Calculated properties

At the PBEsol ΔSCF on r²SCAN+rVV10 geometries level, a surface O atom (bonded to Si, and to Si of the adsorbate; 0.4 Å below the adsorbate-free surface's top heavy atom) beside the adsorbed product of the step O-Si(nPr)(OMe)2* + H2O → O-Si(nPr)(OH)(OMe)* + MeOH (earlier: Si(nPr)(OMe)3 binds at O-H and loses OMe as MeOH) on amorphous SiO2 with a surface OH density of 4.1 nm⁻² (adsorption density 0.69 nm⁻²) (remark: its lab check passed, but had no case like this; one small patch, and a learned potential made the glass; the surface is metastable, as it has a lower form; the product may have lower forms) shows an O 1s core-level binding energy (CLBE, from the surface's pre-adsorption vacuum level, aligned to one measured peak) of 537.74 eV and an O 1s relative binding energy (substrate line set to zero) of -0.42 eV.